Crystal & Space group & Case & Method & Remark & Result \\
\hline
NbV$_{5}$MoMn & Amm2 & - & r²SCAN & - & mean atomic volume 13.8 Å^3/atom \\
TaWSe$_{4}$ & Pmma & ultrathin sheet, number of layers: 1 & optB86b-vdW & doubtful: it includes the strain energy of another functional's geometry & formation energy per atom -0.58 eV atom⁻¹ \\
(101) ScZr$_{5}$Ru$_{4}$ surface & P4/mmm & d$_{slab}$ = 12.7 Å & r²SCAN+rVV10 & - & electronic density of states near the Fermi level (within about 0.2 eV) 0.796 states/eV per atom \\
La3Rh2Ag2Ge4 & Immm & Pd substituting for Ag, 1 in 6 & HSE & - & substitution energy E$_{sub}$ -1.46 eV \\
A15 Ti3Ir & Pm-3n & Mo substituting for Ir, 1 in 8 & GGA-PBEsol & - & electronic density of states near the Fermi level (within about 0.4 eV) 1.345 states/eV per atom \\
VPtSe₄ & - & tungsten-for-vanadium substitution in a sheet, sublattice concentration 1/6 & HSEsol & - & net μ$_{spin}$ per cell 5 μB; maximum local spin moment 1.700 μB \\
(100) ZrTiZnGa surface & I$\bar{4}$m2 & d$_{slab}$ = 6.2 Å & r²SCAN+D3(BJ)-ATM & - & E$_{vac}$ − E$_{F}$ 3.86 eV \\
TaNbMo5P7 & P3m1 & neutral H interstitial, 42-atom cell & GGA-PBEsol & - & electronic density of states near the Fermi level (within about 0.4 eV) 0.411 states/eV per atom \\